## B2Mo2Ta in Cmmm, orthorhombic
r2SCAN results
weighted surface energy of the Wulff shape: 3.17 J/m^2
proportion of the equilibrium particle surface occupied by the dominant facet type: 37 %
flatness of the minimum-surface-energy crystal shape: 1.02
elongation of the Wulff shape: 1.04
Wulff shape sphericity Ψ: 0.95
E_form (5 nm NP): -0.281 eV atom⁻¹